{"formula": "TiNbCo2Cu", "sg": "P42/mnm", "xc": "hybrid DFT (HSE06)", "remark": "doubtful: it includes the strain energy of another functional's geometry", "relative energy E_rel (reference: Pmc21 ordering) [meV atom⁻¹]": 1.951}